{"formula": "NiFe2VO6", "sg": "R32, #155", "xc": "r²SCAN", "formation energy [eV per atom]": -1.84}